DFT results

BaSrMgZn (P4mm)
functional: r2SCAN
Fermi-level DOS projected onto Ba 5d orbitals (per eV per Ba atom): 0.85
Fermi-level DOS projected onto Sr 4d orbitals (per eV per Sr atom): 0.88
Fermi-level DOS projected onto Zn 3d orbitals (per eV per Zn atom): 0.005

RbK(NO3)2 (C2/c)
functional: r2SCAN
Vzz at the Rb nucleus: -1.64 ×10²¹ V/m²
rubidium electric field gradient (EFG) asymmetry parameter: 0.30
Rb quadrupolar coupling magnitude: 5.30 MHz
highest ν_NQR(Rb): 2.69 MHz
Vzz at the K nucleus: -0.50 ×10²¹ V/m²
potassium electric field gradient (EFG) asymmetry parameter: 0.97

Ba2Ag12Al5 (R-3m)
functional: r2SCAN
Ba 5p orbital occupancy per atom: 6.0
barycentre of the filled part of the Ba 5p band referenced to the Fermi energy: -13.67 eV
Ag 4d orbital occupancy per atom: 9.8
barycentre of the filled part of the Ag 4d band referenced to the Fermi energy: -5.12 eV
Al 3p orbital occupancy per atom: 2.7
barycentre of the filled part of the Al 3p band referenced to the Fermi energy: -3.26 eV

K2Ce2InS6 (C2/m)
functional: r²SCAN+rVV10
magnetic moment at the Ce site: 0.56 μB

Ba3Pd2Ag2Zn4 (P-3m1)
functional: r2SCAN
atomic volume: 26 Å³/atom

Tl3Ca2SbO6 (C2/m)
functional: r2SCAN
electron effective mass mn* (density of states): 0.37 m_0
conduction band effective density of states Nc at 300 K: 5.7e+18 cm⁻³
energy of the next conduction band above the lowest one: 2.66 eV
effective mass (holes): 1.1 m_0
mdh*: 2.4 m_0
hole effective density of states (Nv) at 300 K: 9.5e+19 cm⁻³

Ba2CaWO6 (C2/m)
functional: r2SCAN
mean atoms-in-molecules (AIM) charge on Ba: 1.60 e
mean atoms-in-molecules (AIM) charge on Ca: 1.57 e
mean atoms-in-molecules (AIM) charge on W: 3.13 e
mean atoms-in-molecules (AIM) charge on O: -1.32 e

C18H36La2O18S6 (P-1)
functional: r²SCAN+rVV10
me* at 14° from a: 23 m_0
effective mass of electrons (21° from the normal to the a–c plane): 27 m_0
electron effective mass along a direction 16° from [001]: 32 m_0